First-principles data

Formula & System & Theory & Remark & Result \\
\hline
m-HfO2 & H-Y pair (H_i–Y_Hf), net magnetization 1 μB (q = -1), 0 μB (q = -2), metastable geometry for q = -1 & r2SCAN + one-dimensional multiphonon theory with HSE06 coupling & one charge is never the lowest (negative U); the pair isn't bound at some charges; the host also self-traps holes; from an extrapolated curve; other routes probably dominate; near or past the s-wave limit, so it only shows fast capture; depends on where the coupling is taken; such values missed their lab check badly, and real capture can be far faster & direct multiphonon capture cross-section at 300 K (hole capture at charge -2) 8.9e-14 cm² \\
amorphous Ga2O3 & O atom (bonded to 4 Ga; to 3 Ga without the defect; 2.76 Å from the defect) at an O vacancy holding one H (charge -1; as H on metal; the missing O was bonded to 3 Ga; nearest metals Ga at 1.6 Å, Ga at 1.9 Å, Ga at 2.1 Å, Ga at 3.2 Å and Ga at 3.4 Å) & LAK on r2SCAN geometries & such values missed their lab check; a learned potential made the glass; metals trap two of the electrons & quadrupole coupling C_Q of ¹⁷O 3.82 MHz \\